Simulation summary

When tetragonal PbSr4Te5 (I4/m) is calculated with DFT-PBEsol, the enthalpy of formation is -1.46 eV atom⁻¹.
We ran HSE06+D3(BJ) on monoclinic arsenic sulfoiodide (C2/m) (keeping the SbSI lattice) and found that its theoretical band gap is 1.78 eV.
When trigonal ordered Ga0.625Al0.375As (P3m1) is calculated with DFT-r2SCAN, the lattice parameter a is 3.999 Å, the unit cell dimension c is 26.35 Å, the D_calc is 4.682 g cm⁻³ and the average distance from each atom to its closest neighbor is 2.453 Å.
We ran r2SCAN+rVV10 on TaPd (P4/nmm) (+1.5% biaxial strain in the (001) plane) and found that its density of states within about 0.2 eV of the Fermi energy is 0.495 states/eV per atom, its average Fermi velocity is 4.779 10⁵ m/s, its strain energy per atom is 6.919 meV per atom and its average in-plane stress (tensile positive) is 4.627 GPa.
We ran DFT-HSE06 on Ti3Al5 (Pmmm) and found that its density of states within about 0.2 eV of the Fermi energy is 0.427 states/eV per atom.
When monoclinic Nb2O8SrTi (C2/m) (keeping the SrGeNb2O8 lattice) is calculated with DFT-HSE06, the theoretical band gap is 4.46 eV.
When monoclinic Bi2Ni (C2/m) (P = 0.5 GPa) is calculated with DFT-r2SCAN, the density of states within about 0.2 eV of the Fermi energy is 0.448 states/eV per atom.
We ran DFT-PBEsol on monoclinic Cu3GeLa (Cm) and found that its D_calc is 7.804 g cm⁻³, its average distance from each atom to its closest neighbor is 2.545 Å, its lattice parameter a is 6.023 Å, its b lattice parameter is 6.030 Å, its unit cell dimension c is 5.585 Å and its conventional unit cell angle β is 122.5 deg.
When orthorhombic O4PtSr2 (Cmmm) is calculated with SevenNet-l3i5 (machine-learned potential) (remark: without LO-TO splitting), the highest phonon wavenumber at q = 0 (without LO–TO splitting) is 462 cm-1.
We ran DFT-r2SCAN on rhombohedral cesium hexafluoroaurate (R-3m) (under biaxial strain of +0.5% in the (0001) plane) and found that its minimum optical phonon frequency ω_min at the Γ point (imaginary modes negative) is -39.77 cm-1.
When monoclinic nitrogen oxychloride (P2_1/c) (P = 6 GPa) is calculated with rVV10, the first-shell N bond distance (max.) is 1.125 Å and the volumetric change is -22.58 %.
When trigonal O6PbRuTe (P312) (under biaxial strain of +2% in the (0001) plane) is calculated with SOGGA, the theoretical band gap is 0.00 eV.
When Zn3PI3 (Pm) (-1.2% uniaxial strain along [100]) is calculated with DFT-HSE06, the theoretical band gap is 3.03 eV.
When orthorhombic Ni5Ti (Cmmm) is calculated with DFT-HSE06 (remark: without LO-TO splitting), the highest phonon wavenumber at q = 0 (without LO–TO splitting) is 277 cm-1.
We ran PET-OMAD-S+D3(BJ) (machine-learned potential) on rhombohedral ordered In0.5Sc0.25Ga0.25N (R3m) and found that its average lattice thermal conductivity at 300 K is 5.916 W/(m·K), its κph(300 K) perpendicular to the c axis is 6.246 W/(m·K) and its average lattice thermal conductivity of the isotopically pure crystal at 300 K is 5.926 W/(m·K).
We ran HSEsol on orthorhombic AgAlTa (Imma) and found that its mean atomic volume is 15.9 Å³/atom.
We ran DFT-PBEsol on hexagonal FeSbV (P6_3/mmc) and found that its mean atomic volume is 14.1 Å³/atom.
We ran MVS on trigonal O6SeSnSr (P312) and found that its CBM effective mass is 0.52 m_e.
We ran DFT-PBEsol on orthorhombic KS3Tl (Cmc2_1) (under +3.38% shear between [001] and [010]) (remark: doubtful) and found that its mean high-frequency relative permittivity is 7.758 and its n∞ (orientational average) is 2.785.
We ran DFT-r2SCAN on Gd2Si2O7 (C2/m) (+1.5% biaxial strain in the (100) plane, other dimensions held) (remark: without LO-TO splitting) and found that its highest phonon wavenumber at q = 0 (without LO–TO splitting) is 1055 cm-1.
We ran DFT-PBEsol on cubic antiperovskite OSiSr3 (Pm-3m) (remark: without LO-TO splitting) and found that its highest phonon wavenumber at q = 0 (without LO–TO splitting) is 284 cm-1.
We ran DFT-PBEsol on Ga2AlP2As (Cm) and found that its longitudinal sound speed in the polycrystalline material is 5.993 km/s, its polycrystalline transverse sound velocity is 3.443 km/s and its elastic-constant Debye temperature TD is 412.5 K.
When tetragonal AuI2Na3 (I4/mmm) is calculated with r2SCAN+D3(BJ), the mean atomic volume is 30.4 Å³/atom.
We ran PET-OMat-S (machine-learned potential) on MgSrZnN2 (I4mm) and found that its mean atomic volume is 16.6 Å³/atom.